Relaxed structures from a DFT study of interstitial N at the threading mixed (a+c) dislocation in GaN (P63mc)

They can include metastable forms and reference structures, such as a clean host or a free molecule. Learned potentials proposed many of the starting structures, and made any amorphous part.

The defect in the dipole's cell (Ga336N337, charge -3), relaxed in r2SCAN:
673
Lattice="19.2073 -19.3712 2.4399 18.9034 19.3712 -3.2153 0 0 10.3674" pbc="T T T"
N 13.825 11.981 -1.994
N 21.739 9.219 -1.759
N 17.032 11.969 -1.789
N 23.374 11.998 -1.77
N 20.223 11.98 -1.713
N 15.644 14.813 -1.665
N 18.823 14.762 -1.588
N 21.979 14.764 -1.596
Ga 28.058 7.45 -1.522
Ga 13.73 10.13 -1.455
Ga 26.472 10.164 -1.369
N 20.662 17.543 -1.389
N 17.487 17.571 -1.388
Ga 15.322 7.278 -1.335
Ga 26.623 4.723 -1.17
Ga 24.927 7.429 -1.213
Ga 16.933 10.107 -1.213
Ga 23.324 10.162 -1.165
Ga 15.411 12.932 -1.201
Ga 24.966 12.919 -1.165
Ga 18.565 7.347 -1.117
Ga 21.768 7.395 -1.082
Ga 20.143 10.133 -1.114
Ga 18.623 12.897 -1.063
Ga 21.811 12.91 -1.052
Ga 23.496 4.668 -0.969
Ga 20.328 4.619 -0.923
Ga 17.229 15.686 -0.917
Ga 20.414 15.675 -0.886
Ga 25.395 1.964 -0.771
Ga 32.181 1.222 -0.666
Ga 22.26 1.882 -0.678
Ga 19.095 18.449 -0.673
Ga 35.331 0.952 -0.62
Ga 19.113 1.832 -0.645
N 32.577 4.779 -0.38
N 7.09 4.655 -0.262
Ga 12.843 0.546 -0.124
Ga 34.165 3.756 -0.127
N 10.363 4.584 -0.088
Ga 9.884 0.85 0.046
N 8.875 7.414 -0.039
Ga 3.579 0.927 0.075
Ga 6.741 0.923 0.06
N 10.552 10.226 0.146
N 29.57 4.799 0.24
Ga 16.776 -3.795 0.305
Ga 5.454 3.709 0.28
N 12.135 7.317 0.266
N 31.773 -4.525 0.361
Ga 8.662 3.679 0.351
N 13.744 4.397 0.447
N 27.997 7.475 0.418
Ga 7.224 6.492 0.468
N 13.769 10.133 0.509
Ga 11.933 3.588 0.582
N 15.351 7.259 0.634
N 26.427 10.188 0.576
N 12.21 -4.77 0.732
Ga 31.197 4.041 0.7
Ga 10.437 6.432 0.671
N 24.902 7.429 0.733
Ga 15.404 -6.589 0.83
N 26.591 4.707 0.772
N 18.579 7.326 0.845
N 16.953 10.108 0.751
N 20.143 10.135 0.842
N 23.302 10.173 0.785
N 15.44 12.951 0.766
N 24.924 12.952 0.783
N 10.66 -7.435 0.888
Ga 31.422 -6.259 0.939
N 17.12 4.497 0.933
Ga 29.623 6.595 0.869
N 21.766 7.384 0.871
Ga 12.105 9.219 0.929
N 18.624 12.916 0.896
N 21.79 12.933 0.9
N 33.499 -1.705 1.042
N 20.347 4.588 1.035
N 23.501 4.647 0.981
N 17.227 15.733 1.036
N 28.614 2.024 1.066
Ga 13.685 6.296 1.062
Ga 28.038 9.271 1.057
N 20.388 15.713 1.066
N 7.575 -7.384 1.246
Ga 13.85 -4.054 1.19
N 25.423 1.926 1.185
Ga 13.75 12.037 1.203
Ga 12.291 -6.583 1.338
N 9.244 -4.664 1.279
N 30.275 -0.52 1.289
N 35.354 1.016 1.342
N 32.213 1.343 1.274
N 15.984 1.649 1.343
N 19.133 1.788 1.312
N 22.281 1.855 1.276
Ga 26.515 6.539 1.291
Ga 15.31 9.158 1.253
Ga 24.899 9.253 1.344
N 19.074 18.498 1.282
Ga 33.154 -3.646 1.372
N 27.229 -0.745 1.449
Ga 28.2 3.845 1.352
Ga 16.966 6.392 1.427
Ga 18.536 9.196 1.444
Ga 16.979 11.976 1.435
Ga 10.711 -9.242 1.499
N 6.193 -4.604 1.518
N 29.108 -3.395 1.537
N 24.149 -0.89 1.534
Ga 23.377 6.493 1.507
Ga 21.738 9.23 1.472
Ga 20.195 11.978 1.515
Ga 23.37 11.995 1.465
Ga 15.539 14.797 1.539
N 11.201 -1.982 1.569
N 21.02 -0.949 1.613
Ga 15.566 3.528 1.575
Ga 25.119 3.766 1.633
Ga 20.198 6.454 1.553
Ga 18.767 14.749 1.633
Ga 21.948 14.751 1.634
N 8.07 -1.844 1.7
N 14.742 -1.365 1.696
N 17.863 -1.047 1.702
Ga 18.794 3.658 1.733
Ga 21.982 3.712 1.739
Ga 9.185 -6.503 1.789
N 26.085 -3.637 1.843
N 4.919 -1.824 1.787
Ga 35.132 -0.885 1.777
Ga 32.084 -0.647 1.825
N 12.82 0.575 1.806
N 34.148 3.855 1.81
Ga 17.45 17.531 1.836
Ga 20.627 17.519 1.837
Ga 10.844 -3.821 1.859
N 22.947 -3.696 1.875
Ga 27.085 1.092 1.888
Ga 30.311 1.388 1.919
N 19.828 -3.742 1.986
N 6.765 0.948 2.014
N 9.896 0.888 1.997
Ga 20.77 0.922 2.039
N 3.607 0.95 2.031
Ga 23.922 0.973 1.971
N 23.079 -14.717 2.136
N 24.802 -6.453 2.113
Ga 28.922 -1.636 2.067
Ga 17.641 0.841 2.087
Ga 33.825 1.991 2.112
N 19.906 -14.722 2.2
N 23.271 -9.223 2.245
N 21.61 -6.487 2.156
N 16.751 -3.878 2.241
Ga 7.79 -3.703 2.152
Ga 25.806 -1.762 2.234
Ga 14.642 0.586 2.245
N 5.479 3.729 2.238
N 21.636 -11.979 2.271
N 24.837 -11.957 2.258
N 20.095 -9.25 2.348
N 26.499 -9.18 2.315
N 28.07 -6.372 2.264
Ga 4.666 -3.684 2.285
Ga 22.66 -1.827 2.314
N 8.689 3.707 2.313
N 16.785 -14.667 2.385
N 18.48 -11.974 2.432
N 18.468 -6.539 2.356
Ga 19.516 -1.876 2.406
Ga 12.869 -1.386 2.405
Ga 9.71 -0.995 2.398
N 7.244 6.501 2.429
Ga 19.614 -18.453 2.549
Ga 27.884 -4.422 2.533
Ga 16.369 -2.033 2.521
Ga 3.364 -0.917 2.519
Ga 6.533 -0.921 2.473
N 11.957 3.601 2.535
N 31.081 3.801 2.52
N 16.944 -9.259 2.615
Ga 21.449 -4.619 2.645
Ga 24.597 -4.569 2.578
N 10.47 6.436 2.638
Ga 21.483 -15.681 2.738
Ga 11.558 1.711 2.726
Ga 8.387 1.83 2.743
Ga 5.218 1.861 2.731
Ga 18.339 -15.688 2.844
N 15.346 -11.939 2.752
Ga 23.243 -7.36 2.808
N 15.345 -6.562 2.768
Ga 18.368 -4.684 2.837
Ga 2.047 1.849 2.754
N 29.557 6.552 2.806
Ga 20.07 -12.922 2.944
Ga 23.235 -12.896 2.858
Ga 21.707 -10.149 2.929
Ga 24.894 -10.101 2.905
Ga 20.089 -7.411 2.931
Ga 26.471 -7.28 2.856
N 31.444 -6.306 2.909
Ga 32.687 4.688 2.863
N 12.141 9.185 2.903
N 13.799 -9.241 3.011
N 13.729 -3.778 3.008
Ga 7.106 4.632 2.958
N 13.747 6.289 3.04
N 27.988 9.25 2.997
Ga 18.56 -10.17 3.113
Ga 28.11 -10.074 3.054
Ga 10.363 4.546 3.124
Ga 16.944 -12.901 3.177
N 12.219 -11.894 3.193
Ga 16.974 -7.445 3.228
Ga 29.758 -7.215 3.194
N 26.459 6.502 3.234
Ga 8.864 7.41 3.175
N 15.376 9.114 3.221
N 13.867 11.927 3.161
N 12.227 -6.525 3.278
Ga 15.316 -4.726 3.326
N 33.233 -3.535 3.348
N 28.102 3.764 3.29
N 24.875 9.239 3.289
Ga 15.424 -10.152 3.446
N 10.654 -9.204 3.44
N 17.006 6.359 3.392
N 18.569 9.18 3.403
N 21.741 9.217 3.424
Ga 10.52 10.238 3.357
N 17.04 11.964 3.398
N 23.376 11.996 3.413
N 15.539 3.519 3.525
Ga 29.709 4.746 3.485
N 20.197 6.427 3.509
N 23.347 6.464 3.456
Ga 12.09 7.307 3.475
N 20.228 11.977 3.47
N 15.728 14.81 3.493
Ga 13.841 -12.818 3.592
N 25.056 3.717 3.578
N 18.851 14.759 3.59
N 21.989 14.763 3.586
Ga 13.85 -7.45 3.672
N 9.126 -6.46 3.732
N 35.13 -0.822 3.733
N 18.765 3.621 3.692
N 21.937 3.67 3.692
Ga 13.776 4.425 3.679
Ga 28.058 7.449 3.662
Ga 13.75 10.098 3.722
N 10.748 -3.737 3.793
N 32.087 -0.603 3.768
N 27.024 1.045 3.842
Ga 15.33 7.266 3.848
Ga 26.472 10.164 3.815
N 20.667 17.544 3.794
N 17.496 17.575 3.798
Ga 12.28 -10.114 3.868
N 23.858 0.924 3.926
N 30.267 1.337 3.861
Ga 12.361 -4.727 3.979
Ga 31.525 -4.39 3.952
N 28.842 -1.651 4.039
N 17.594 0.795 4.036
N 20.716 0.872 3.992
Ga 26.625 4.721 4.016
Ga 24.928 7.428 3.971
Ga 16.938 10.103 3.97
Ga 23.325 10.161 4.018
Ga 15.417 12.938 3.973
Ga 24.968 12.919 4.018
Ga 10.726 -7.419 4.133
N 7.726 -3.653 4.097
N 33.833 2.073 4.064
Ga 17.09 4.549 4.148
Ga 18.568 7.344 4.066
Ga 21.771 7.393 4.102
Ga 20.146 10.131 4.069
Ga 18.63 12.896 4.118
Ga 21.815 12.91 4.13
N 4.621 -3.644 4.234
N 25.737 -1.815 4.188
N 14.605 0.553 4.177
Ga 23.502 4.663 4.215
N 22.599 -1.88 4.267
Ga 33.473 -1.771 4.257
N 12.817 -1.32 4.34
Ga 28.579 2.08 4.305
Ga 20.332 4.616 4.261
Ga 17.276 15.687 4.269
Ga 20.43 15.676 4.296
N 19.46 -1.934 4.36
N 6.482 -0.875 4.428
N 9.654 -0.944 4.357
Ga 25.412 1.945 4.414
N 19.641 -18.419 4.506
Ga 7.6 -7.386 4.487
Ga 9.273 -4.691 4.523
N 24.555 -4.618 4.533
N 16.365 -2.114 4.47
N 3.325 -0.873 4.474
Ga 30.275 -0.557 4.535
Ga 32.179 1.221 4.521
Ga 19.117 1.83 4.539
Ga 22.268 1.879 4.505
Ga 19.103 18.453 4.511
N 21.391 -4.665 4.595
N 27.798 -4.508 4.562
Ga 35.329 0.953 4.564
Ga 15.969 1.727 4.566
N 21.504 -15.658 4.691
Ga 27.265 -0.756 4.663
N 11.498 1.79 4.683
N 2.009 1.892 4.708
N 5.18 1.9 4.687
N 8.351 1.875 4.699
N 18.351 -15.65 4.794
N 23.243 -12.884 4.813
N 23.211 -7.384 4.765
N 26.458 -7.322 4.823
N 18.285 -4.744 4.781
Ga 6.183 -4.619 4.754
Ga 11.15 -2.07 4.803
Ga 21.015 -0.915 4.842
Ga 24.158 -0.869 4.768
N 32.578 4.782 4.803
N 20.065 -12.904 4.893
N 21.688 -10.15 4.88
N 24.892 -10.109 4.864
N 20.037 -7.433 4.878
Ga 29.433 -3.467 4.906
Ga 8.039 -1.877 4.927
Ga 14.72 -1.279 4.934
Ga 17.855 -0.986 4.925
N 7.089 4.652 4.921
N 28.13 -10.094 5.022
Ga 26.141 -3.608 5.042
Ga 4.888 -1.846 5.016
N 16.92 -12.87 5.119
N 18.524 -10.168 5.058
Ga 22.961 -3.667 5.102
Ga 12.844 0.545 5.059
Ga 34.165 3.757 5.057
N 10.364 4.581 5.096
N 8.874 7.405 5.143
N 16.901 -7.474 5.17
N 29.784 -7.264 5.174
Ga 19.832 -3.704 5.22
Ga 9.884 0.85 5.229
Ga 6.74 0.922 5.243
Ga 18.083 -17.52 5.256
Ga 24.808 -6.413 5.34
N 15.193 -4.817 5.262
Ga 3.577 0.926 5.258
N 10.551 10.202 5.331
Ga 19.955 -14.761 5.434
Ga 23.111 -14.743 5.364
N 15.37 -10.16 5.387
Ga 21.622 -6.457 5.386
N 29.565 4.798 5.422
N 13.782 -12.833 5.531
Ga 21.668 -11.987 5.503
Ga 24.85 -11.958 5.482
Ga 23.286 -9.204 5.474
Ga 26.495 -9.158 5.532
Ga 28.073 -6.331 5.466
Ga 16.78 -3.795 5.488
Ga 5.453 3.707 5.463
Ga 8.662 3.677 5.535
N 12.137 7.307 5.451
Ga 16.858 -14.724 5.625
Ga 20.127 -9.239 5.584
N 13.774 -7.482 5.611
Ga 18.497 -6.51 5.596
N 13.747 4.391 5.632
N 27.997 7.475 5.601
Ga 18.533 -11.995 5.67
Ga 7.223 6.488 5.652
N 13.789 10.096 5.693
N 12.219 -10.135 5.807
N 31.997 -4.653 5.774
Ga 11.933 3.585 5.766
N 15.358 7.245 5.819
N 26.428 10.188 5.759
Ga 16.996 -9.27 5.856
N 12.212 -4.77 5.916
Ga 31.196 4.051 5.883
Ga 10.437 6.427 5.855
N 24.903 7.427 5.917
N 16.96 10.097 5.935
N 15.452 12.936 5.948
Ga 15.416 -11.976 5.993
Ga 15.405 -6.589 6.013
N 26.593 4.703 5.957
N 18.582 7.321 6.029
N 20.147 10.132 6.026
N 23.304 10.171 5.968
N 24.926 12.952 5.966
N 10.661 -7.435 6.072
N 17.123 4.493 6.117
Ga 29.621 6.595 6.053
N 21.769 7.382 6.055
Ga 12.108 9.208 6.113
N 18.634 12.913 6.078
N 21.794 12.933 6.084
Ga 31.493 -6.383 6.155
N 33.515 -1.698 6.219
N 20.349 4.586 6.22
N 23.504 4.643 6.164
Ga 13.687 6.29 6.246
Ga 28.038 9.271 6.241
N 17.268 15.728 6.227
Ga 13.858 -9.274 6.254
N 28.62 2.014 6.258
N 20.404 15.713 6.25
Ga 12.288 -11.938 6.436
N 7.577 -7.384 6.429
Ga 13.852 -4.053 6.373
N 25.428 1.917 6.367
Ga 15.322 9.138 6.441
Ga 13.79 11.973 6.411
Ga 12.292 -6.583 6.522
N 9.246 -4.664 6.462
N 30.27 -0.559 6.471
N 35.356 1.02 6.525
N 32.21 1.317 6.461
N 15.985 1.648 6.528
N 19.135 1.787 6.496
N 22.285 1.853 6.46
Ga 28.201 3.839 6.541
Ga 26.516 6.536 6.475
Ga 24.901 9.252 6.527
N 19.08 18.499 6.465
Ga 33.321 -3.63 6.606
N 27.242 -0.778 6.605
Ga 16.971 6.386 6.612
Ga 18.542 9.191 6.628
Ga 16.992 11.966 6.613
Ga 23.373 11.993 6.648
Ga 10.711 -9.242 6.682
N 6.197 -4.604 6.701
N 24.158 -0.895 6.72
Ga 20.201 6.451 6.737
Ga 23.379 6.491 6.69
Ga 21.741 9.228 6.656
Ga 20.201 11.974 6.698
Ga 15.606 14.78 6.744
N 11.201 -1.982 6.753
N 21.024 -0.95 6.796
Ga 15.565 3.526 6.757
Ga 25.121 3.761 6.814
Ga 18.794 14.743 6.823
Ga 21.957 14.75 6.819
N 8.071 -1.844 6.884
N 14.743 -1.364 6.88
N 17.866 -1.047 6.885
Ga 18.795 3.656 6.917
Ga 21.983 3.71 6.922
Ga 9.186 -6.503 6.973
Ga 10.846 -3.821 7.043
N 26.101 -3.645 6.999
N 4.922 -1.824 6.971
Ga 35.141 -0.877 6.965
Ga 32.076 -0.683 7.027
N 12.821 0.576 6.99
N 34.145 3.85 6.993
Ga 17.457 17.531 7.02
Ga 20.631 17.519 7.021
N 22.958 -3.697 7.056
N 29.234 -3.498 7.125
Ga 27.085 1.075 7.06
Ga 30.318 1.376 7.105
N 18.05 -17.461 7.212
N 19.833 -3.742 7.169
N 6.766 0.948 7.198
N 9.897 0.889 7.18
Ga 20.771 0.921 7.222
N 3.608 0.951 7.214
Ga 23.923 0.97 7.156
N 23.077 -14.719 7.319
N 21.612 -6.486 7.339
N 24.808 -6.456 7.301
Ga 7.792 -3.703 7.336
Ga 28.893 -1.595 7.309
Ga 17.641 0.841 7.27
Ga 33.82 1.985 7.294
N 19.905 -14.723 7.383
N 24.835 -11.962 7.441
N 23.271 -9.224 7.428
N 28.073 -6.436 7.431
N 16.753 -3.878 7.424
Ga 25.806 -1.769 7.423
Ga 14.642 0.586 7.429
N 5.479 3.729 7.421
N 21.635 -11.979 7.454
N 20.095 -9.249 7.532
N 26.495 -9.199 7.494
N 18.47 -6.538 7.54
Ga 4.672 -3.684 7.468
Ga 22.662 -1.828 7.496
N 8.69 3.708 7.497
N 16.785 -14.667 7.569
N 18.48 -11.974 7.615
Ga 19.518 -1.877 7.589
Ga 12.869 -1.386 7.589
Ga 9.71 -0.995 7.581
N 7.243 6.5 7.613
Ga 19.612 -18.453 7.733
Ga 16.37 -2.033 7.705
Ga 3.367 -0.916 7.703
Ga 6.535 -0.921 7.657
N 11.957 3.603 7.719
N 31.083 3.803 7.699
N 16.945 -9.259 7.798
Ga 21.453 -4.618 7.828
Ga 24.597 -4.57 7.762
Ga 27.745 -4.533 7.761
N 10.469 6.439 7.822
Ga 21.482 -15.682 7.921
N 15.346 -11.938 7.935
Ga 11.558 1.712 7.91
Ga 2.048 1.849 7.938
Ga 8.388 1.831 7.927
Ga 5.219 1.861 7.915
Ga 18.338 -15.688 8.028
Ga 23.233 -12.899 8.042
Ga 23.242 -7.362 7.993
Ga 26.463 -7.313 8.047
N 15.345 -6.561 7.952
Ga 18.37 -4.683 8.021
Ga 32.688 4.687 8.047
N 29.557 6.553 7.99
Ga 20.07 -12.922 8.127
Ga 21.706 -10.149 8.113
Ga 24.889 -10.11 8.089
Ga 20.09 -7.41 8.114
N 31.484 -6.464 8.094
Ga 7.107 4.632 8.143
N 12.133 9.2 8.087
Ga 28.107 -10.088 8.239
N 13.8 -9.241 8.194
N 13.73 -3.777 8.191
N 13.744 6.295 8.224
N 27.988 9.251 8.181
Ga 18.56 -10.169 8.297
N 30.176 -3.578 8.314
Ga 10.363 4.549 8.308
Ga 16.944 -12.9 8.361
N 12.218 -11.895 8.377
Ga 16.974 -7.444 8.412
Ga 29.747 -7.25 8.394
N 26.459 6.504 8.418
Ga 8.863 7.411 8.36
N 15.36 9.133 8.409
N 12.228 -6.525 8.461
Ga 15.317 -4.725 8.509
N 33.376 -3.535 8.535
N 28.102 3.769 8.475
N 24.874 9.24 8.473
Ga 10.511 10.253 8.539
Ga 15.425 -10.151 8.63
N 10.654 -9.204 8.623
N 17 6.366 8.577
N 23.345 6.468 8.639
N 18.565 9.183 8.588
N 15.535 3.522 8.708
Ga 29.711 4.746 8.67
N 20.194 6.429 8.693
Ga 12.088 7.317 8.659
Ga 13.842 -12.816 8.776
Ga 31.679 -4.555 8.815
N 25.048 3.728 8.758
Ga 13.851 -7.45 8.855
N 9.127 -6.46 8.916
N 35.135 -0.821 8.92
N 18.761 3.623 8.876
N 21.933 3.673 8.876
Ga 13.774 4.43 8.863
N 10.749 -3.737 8.977
N 32.088 -0.608 8.963
N 26.994 1.074 9.01
N 30.271 1.346 9.043
Ga 12.28 -10.115 9.051
N 23.847 0.929 9.109
Ga 12.362 -4.727 9.162
N 28.749 -1.509 9.231
N 17.591 0.796 9.22
N 20.71 0.873 9.174
N 33.836 2.072 9.245
Ga 10.727 -7.419 9.317
N 7.728 -3.653 9.281
Ga 17.085 4.553 9.331
N 4.627 -3.643 9.418
N 22.582 -1.88 9.447
N 25.711 -1.813 9.373
Ga 33.478 -1.784 9.449
N 14.603 0.554 9.361
N 19.452 -1.934 9.543
N 12.816 -1.32 9.524
N 9.654 -0.944 9.54
Ga 28.573 2.079 9.481
N 6.483 -0.874 9.612
N 19.643 -18.416 9.689
Ga 7.601 -7.387 9.671
Ga 9.274 -4.691 9.707
N 24.516 -4.618 9.714
N 27.638 -4.582 9.688
N 16.362 -2.114 9.654
N 3.328 -0.872 9.658
Ga 30.267 -0.551 9.724
Ga 15.967 1.729 9.749
N 21.375 -4.668 9.777
N 21.504 -15.657 9.875
N 23.201 -7.388 9.947
Ga 6.186 -4.62 9.939
Ga 27.196 -0.695 9.883
N 11.497 1.791 9.867
N 2.01 1.893 9.892
N 5.181 1.902 9.87
N 8.351 1.877 9.883
N 18.351 -15.649 9.978
N 23.241 -12.886 9.997
N 24.886 -10.116 10.048
N 26.435 -7.341 10.01
N 18.279 -4.746 9.964
Ga 29.179 -3.372 10.005
Ga 11.15 -2.069 9.987
Ga 21.005 -0.913 10.026
Ga 24.137 -0.866 9.951
N 20.064 -12.905 10.077
N 21.685 -10.152 10.064
N 20.033 -7.435 10.062
Ga 8.04 -1.877 10.111
Ga 14.718 -1.279 10.118
Ga 17.85 -0.985 10.109
N 18.522 -10.169 10.242
N 28.124 -10.095 10.207
Ga 4.89 -1.846 10.2
N 16.919 -12.872 10.303
Ga 22.938 -3.665 10.289
Ga 26.089 -3.609 10.261
Ga 18.084 -17.518 10.441
N 16.899 -7.475 10.354
N 29.739 -7.247 10.362
N 15.19 -4.817 10.446
Ga 19.823 -3.704 10.404
Ga 23.111 -14.743 10.549
Ga 24.794 -6.413 10.52
Ga 19.955 -14.761 10.617
N 15.37 -10.161 10.571
Ga 21.615 -6.458 10.57
N 13.783 -12.833 10.715
Ga 21.667 -11.988 10.687
Ga 24.848 -11.961 10.667
Ga 23.282 -9.206 10.658
Ga 26.487 -9.164 10.719
Ga 28.028 -6.315 10.655
Ga 16.856 -14.726 10.808
Ga 20.125 -9.241 10.768
N 13.773 -7.482 10.795
Ga 18.493 -6.51 10.78
Ga 18.532 -11.996 10.854
N 12.218 -10.135 10.99
Ga 16.995 -9.27 11.04
Ga 15.416 -11.976 11.177
Ga 13.858 -9.274 11.438
Ga 12.288 -11.938 11.62
N 18.053 -17.461 12.396
